{"formula": "Na₂Ca₁₁Mg₂₁Ga₂O₃₆", "sg": "P3m1", "xc": "PBE0", "volume per atom [Å³/atom]": 10.7}